First-principles data

Cr2CAs (#166)
functional: r²SCAN
total magnetic moment per atom: 0.00 μB/atom

Li2Ga3SbO8 (#166)
functional: r²SCAN
first-neighbor distance r(Ga–O): 1.96 Å
first-neighbor distance r(Li–O): 1.98 Å
first-neighbor distance r(Sb–O): 2.00 Å

Sc3Pt2In3 (#189)
functional: r²SCAN
Sc 3d electron count per atom (filled states): 1.8
centre of gravity of the occupied Sc 3d states with respect to the Fermi energy: -2.37 eV
Pt 5d electron count per atom (filled states): 9.0
centre of gravity of the occupied Pt 5d states with respect to the Fermi energy: -3.72 eV
In 5s electron count per atom (filled states): 1.2
centre of gravity of the occupied In 5s states with respect to the Fermi energy: -5.89 eV

Pd3Ge (#62)
functional: r²SCAN
DOS at EF: 0.19 per eV per atom

CoPtSi4 (P4/mmm)
functional: r²SCAN
electric field gradient Vzz at Co: -2.59 ×10²¹ V/m²
asymmetry parameter of the electric field gradient at Co: 0.00
abs(CQ) for Co: 26.3 MHz
maximum cobalt nuclear quadrupole resonance (NQR) frequency: 5.64 MHz
electric field gradient Vzz at Si: 1.85 ×10²¹ V/m²
asymmetry parameter of the electric field gradient at Si: 0.94

CrFe2Pd8 (#12)
functional: r²SCAN
enthalpy of formation: -0.15 eV atom⁻¹

Ti2Nb4C3As3 (C2/c)
functional: r²SCAN
mean Bader basin volume V_Bader of Ti: 9.0 Å³
mean Bader basin volume V_Bader of Nb: 12.5 Å³
mean Bader basin volume V_Bader of C: 12.6 Å³
mean Bader basin volume V_Bader of As: 20.6 Å³

KLiGeO3 (#63)
functional: r²SCAN
ΔE(VB1–VB2): 0.00 eV

Ta3WRu2 (Imma)
functional: r²SCAN
R(450 nm): 59 %
R(550 nm): 59 %
R(633 nm): 59 %
R(650 nm): 59 %

La4PdZn (#216)
functional: r²SCAN
volume-normalized absorption cross section of a small nanosphere in water (400–700 nm): 21 μm²/μm³
volume-normalized absorption cross section of a small nanosphere in water (700–1350 nm): 3.5 μm²/μm³

Li2SrGeSe4 (#121)
functional: r²SCAN
electric field gradient Vzz at Se: 33.0 ×10²¹ V/m²
asymmetry parameter of the electric field gradient at Se: 0.10

La2Ni3GaSn4 (P-4m2)
functional: r²SCAN
bare conduction-electron plasma energy Ep: 4.11 eV
minimum unscreened plasma energy over polarizations: 2.63 eV
ħω of the lowest plasmon: 13.85 eV
fraction of incident sunlight absorbed by an opaque specimen: 46 %
luminous transmittance of a 10 nm thick film: 29 %
width of the hyperbolic frequency range: 0.00 eV